Simulation summary

RuTa5 in Cmmm by DFT (LDA) (remark: doubtful: it includes the strain energy of another functional's geometry) => E_form -0.15 eV/atom
Al6NbTi in Cmmm by hybrid DFT (HSE06) => average DOS within approximately ±0.2 eV of the Fermi level 0.235 states/eV per atom
RuB2-type B2Os, +2% biaxial strain in the (001) plane by WC => average DOS within approximately ±0.2 eV of the Fermi level 0.213 states/eV per atom
Y3Ru2Au in P4/mmm by DFT (PBEsol) => isotropic shear modulus μ (Hill approximation) 44.24 GPa, E_VRH 117.4 GPa, elastic tensor component C11 199.3 GPa, elastic tensor component C12 55.24 GPa, elastic tensor component C13 87.70 GPa, elastic tensor component C33 158.7 GPa
ordered In0.25Ga1.25Al0.5O3 in P1 by MACE-MPA-0 (machine-learned potential) => E_form -2.22 eV/atom
Ag2CuSe4Sn in I-4 by hybrid DFT (HSE06) => average DOS within approximately ±0.2 eV of the Fermi level 0.476 states/eV per atom
ordered Cs2MgSn0.5Si0.5 in Amm2 by PET-OMat-S (machine-learned potential) => isotropic shear modulus μ (Hill approximation) 4.39 GPa, E_VRH 11.57 GPa, polycrystalline Poisson's ratio ν (Hill average) 0.318, polycrystalline longitudinal sound velocity 2.233 km/s, v_t (polycrystal) 1.155 km/s, Debye temperature derived from elastic moduli 107.5 K
BPd2 in I4/mcm by DFT (LDA) => E_form -0.14 eV/atom
Mg2Pd2Sc in P-3m1 by DFT (r2SCAN) => average DOS within approximately ±0.2 eV of the Fermi level 0.536 states/eV per atom, direction-averaged Drude plasma frequency 5.095 eV, ħω_p,ab 5.030 eV, Drude plasma energy ħω_p along the c axis 5.223 eV, product of resistivity and electron mean free path, averaged over directions 12.40 10⁻¹⁶ Ω m², resistivity–mean free path product in the basal plane 13.00 10⁻¹⁶ Ω m²
NbPd2 in Immm by PET-OMAD-S (machine-learned potential) => compression modulus 203 GPa
As2Te5 in Fdd2 by DFT (r2SCAN) (remark: doubtful: it relaxed to a cell whose proportions differ from the given one's by over 8%) => volume per atom 43.6 Å3/atom
MoNbSi4Ti2 in Pmm2 by DFT (LDA) => theoretical E_gap 0.00 eV
AgAuRb2Te2 in P-6m2 by hybrid DFT (HSE06) => isotropic shear modulus μ (Hill approximation) 15.01 GPa, E_VRH 37.86 GPa, elastic tensor component C11 71.46 GPa, elastic tensor component C12 32.57 GPa, elastic tensor component C13 9.08 GPa, elastic tensor component C33 28.70 GPa
F6PbRe in R-3 by DFT (PBEsol) => net spin moment 0.38 μ_B/atom
CuGe2PdSr in I-4m2, at 12 GPa by SG4 => volume per atom 16.9 Å3/atom
MgNaO2Rb in C2/c, -1.5% biaxial strain in the (001) plane by MACE-MPA-0 (machine-learned potential) => volume per atom 16.2 Å3/atom
ordered ZnS0.2Se0.4Te0.4 in R3m by TASK => orientationally averaged effective hole mass (harmonic average) 0.319 m₀
Ag4PtSn in C2/m by GAM => volume per atom 18.9 Å3/atom
ordered Ga2Si0.5Ge0.5Se in I-4 by HISS (remark: doubtful) => m_e* 0.10 m₀
Mg2CdTeO6 in R3 by DFT (r2SCAN) => E_form -1.97 eV/atom
BCaO3 in P1 by DFT (LDA) => theoretical E_gap 3.77 eV
MgZr2Au in P4mm by hybrid DFT (HSE06) (remark: doubtful: it includes the strain energy of another functional's geometry) => E_form -0.34 eV/atom
MnO6Pd2Pt in Cmmm, +1.5% biaxial strain in the (001) plane by DFT (PBEsol) => theoretical E_gap 0.00 eV
Ba2O4Sn in Pbam by DFT (LDA) (remark: doubtful: it includes the strain energy of another functional's geometry) => E_form -2.63 eV/atom